DFT results

Q: What does HLE16 give for GaAlInN3 (Cc) (remark: doubtful)?
A: The hole mass (harmonic mean over directions) is 0.615 m_e.

Q: What does HISS give for CuPtBiS3 (P212121)?
A: The computed smallest direct gap is 1.837 eV.

Task: estimate the PBEsol result for Al6Pt2TaTi3 (P3m1).
Answer: density of states within about 0.4 eV of the Fermi level 0.830 states/eV per atom, spin polarisation near the Fermi level -1.36 %, largest spin moment on one atom 0.104 μB and energy of mixing from Ta2PtAl3 and Ti2PtAl3 in the P63/mmc structure 9.127 meV/atom

Q: What does HSE06 give for a (110) surface slab of AlMoTi2 (around 14 angstroms thick, outermost titanium swapped out for niobium)?
A: The computed band gap is 0.00 eV.

Q: What does PBEsol give for the (110) surface of Mg3Y4Ru2 (P2/m) (3.4 Å film)?
A: The work function is 3.15 eV.

Task: estimate the r²SCAN+rVV10 result for a neutral Cl vacancy (site 2 of 2) in MoO2Cl2 (Cc) (30-atom cell).
Answer: net spin moment of the cell 1 μB

Q: What does PBEsol give for the (100) face of orthorhombic B2Ru (8.6-Å-thick slab)?
A: The work function is 5.14 eV.

Q: What does HSE06 give for the (110) face of Cu2GaMn (Fm-3m) (8.3-Å-thick slab) (remark: doubtful)?
A: The spin polarisation near the Fermi level is -18.54 %.

Q: What does LDA (VWN) give for a (0001) film of FeCo4 (about 8 Å thick ({111} on the underlying cubic axes), with Pt for the outermost Co)?
A: The net moment is 1.53 μB/atom.

Q: What does r²SCAN+rVV10 give for an In-on-Tl substitution (InTl) in Li5Tl2 (R-3m) (substituted fraction x = 1/8)?
A: The density of states within about 0.4 eV of the Fermi level is 0.334 states/eV per atom.

Task: estimate the MVS result for a neutral Ba-on-Tl antisite (site 2 of 2) in BaSrTl2I6 (R3) (30-atom cell).
Answer: net spin moment of the cell 1.003 μB and largest spin moment on one atom 0.206 μB

Task: estimate the PBEsol result for a Nb-on-Si substitution (NbSi) in beta-N4Si3 (16.7% Nb doping) (remark: doubtful).
Answer: net spin moment of the cell 0.250 μB

Q: What does HSE06 give for Sn substituting for Ge in orthorhombic GeS (Pnma) (1 in 16)?
A: The computed widest gap near the Fermi level is 1.675 eV and the computed gap between filled and empty levels is 1.675 eV.
As measured, undoped GeS (orthorhombic distorted rocksalt, Pnma) has a band gap of 1.7 eV.

Task: estimate the PBEsol result for H6IrLiRb2 (P-3m1) (remark: without LO-TO splitting).
Answer: top optical phonon 1983 cm-1

Q: What does N12 give for SrCaSiGeN2 (Pm) (remark: doubtful: the cell and its end members may not have kept one structure)?
A: The energy of mixing from SrCaGe2N2 and SrCaSi2N2 in the P21/m structure is 17.56 meV/atom.

Task: estimate the r²SCAN result for a neutral Ag-on-Sc antisite in ScHfAg4 (P4/mmm) (24-atom cell, from the pure elements).
Answer: defect formation energy 1.67 eV

Task: estimate the HSE06 result for a Zr-on-Ti substitution (ZrTi) (site 2 of 4) in C3N4Ti7 (R-3m) (14.3% Zr doping).
Answer: density of states within about 0.4 eV of the Fermi level 0.245 states/eV per atom

Q: What does r²SCAN give for a neutral N vacancy (VN) (site 6 of 6) in ordered Sc0.75Al0.25N (P2/m) (cell size N_atoms = 32)?
A: The mean outward shift of the defect site's first shell of neighbours is 0.056 Å and the largest shift of a host atom is 0.071 Å.

Task: estimate the LDA result for a Bi-on-Te substitution (BiTe) in AgCuIn2Se2Te2 (C2) (substituted fraction x = 1/8) (remark: doubtful).
Answer: net spin moment of the cell 0.371 μB and largest spin moment on one atom 0.152 μB

Task: estimate the HSE06 result for an As-on-P substitution (AsP) in CaCo2P2 (P3_221) (5.56% As doping).
Answer: computed widest gap near the Fermi level 0.700 eV and computed gap between filled and empty levels 0.700 eV

Q: What does DD-PBE0 give for Fe substituting for Ge in α-cristobalite GeO2 (P41212) (1 in 8)?
A: The computed widest gap near the Fermi level is 4.136 eV, the computed gap between filled and empty levels is 4.136 eV, the net spin moment of the cell is 4 μB and the largest spin moment on one atom is 3.385 μB.
Measurements on undoped GeO2 (amorphous) find an optical gap of 5.63 eV.

Q: What does r²SCAN give for Y6CSe5 (C2/m)?
A: The density of states within about 0.4 eV of the Fermi level is 0.398 states/eV per atom.

Task: estimate the HSE06 result for AlN5PSc2Y3 (P1) (far configuration) (remark: doubtful: it includes the strain energy of another functional's geometry).
Answer: interaction energy of the pair (negative for attraction) 0.364 eV

Task: estimate the r²SCAN+SOC result for the (0001) face of AgPt2Te3 (P-3m1) (5.2-Å-thick slab).
Answer: ionization energy 4.68 eV

Task: estimate the PBEsol result for Au3Ba2Ge4Mg (P-4m2).
Answer: density of states within about 0.4 eV of the Fermi level 0.370 states/eV per atom

Task: estimate the PBEsol result for a Ru-on-Ta substitution (RuTa) in beta-NTa2 (substituted fraction x = 1/18).
Answer: density of states within about 0.4 eV of the Fermi level 0.426 states/eV per atom

Q: What does GW (G0W0 from r²SCAN) give for the (110) surface of SrSiAs2 (I-42d) (5.0 Å film)?
A: The computed band gap is 2.65 eV.

Task: estimate the PBEsol result for the (100) face of SiTi2Zn5 (Pbam) (13.7-Å-thick slab).
Answer: density of states within about 0.2 eV of the Fermi level 0.575 states/eV per atom

Task: estimate the r²SCAN result for C2GeSi5Sn2 (Cm) (remark: doubtful).
Answer: mean electron mass 0.32 m_e

Task: estimate the r²SCAN result for the (001) face of In2IrO6 (P4_2/mnm) (19.7-Å-thick slab).
Answer: density of states within about 0.2 eV of the Fermi level 0.226 states/eV per atom, spin polarisation near the Fermi level 78.19 % and largest spin moment on one atom 1.217 μB

Task: estimate the PBEsol result for a Fe-on-Ga substitution (FeGa) in hexagonal GaO3Y (P6_3cm) (substituted fraction x = 1/6).
Answer: substitution energy 1.87 eV

Q: What does r²SCAN give for BCoNSc (P4/nmm)?
A: The lattice constant a is 3.304 Å, the lattice constant c is 7.267 Å, the density is 5.388 g/cm³, the mean distance to the nearest neighbour is 1.782 Å and the shortest distance between two atoms is 1.484 Å.